Computed values

formula, system, theory, remark, "isotropic As-75 hyperfine coupling constant of the atom with the largest spin density, charge state 0 [MHz]"
arsenic vacancy (V_As) close to the interface of gallium-terminated GaAs(001) with Al2O3, "depth 1.7 Å into GaAs from interface 1 (top cation-terminated GaAs(001)/Al2O3 interface), bonded to 4 Ga", DFT-HSE06, one site in one model; the defect moves or rebonds away from this site; this method missed its lab check, 391.2